Calculated properties

## brookite titanium dioxide, +1.5% equibiaxial strain in (001), other strain components zero
GGA-PBEsol results
computed band gap: 2.3 eV
experimental value: unstrained TiO2 (brookite, Pbca): band gap 3.0 eV

## K₂InBiI₆ [R3]
HSE results
lattice parameter along the a axis: 8.624 Å
lattice parameter c: 22.45 Å
density: 4.007 g/cm3
mean nearest-neighbour distance: 3.217 Å

## Sr$_{4}$TaVN$_{2}$O$_{6}$ [Amm2]
GGA-PBEsol results
formation enthalpy: -2.5 eV atom⁻¹

## Ru$_{2}$Co$_{2}$Al$_{7}$ [C2/m]
rSCAN results
electronic density of states near the Fermi level (within about 0.4 eV): 0.530 states/eV per atom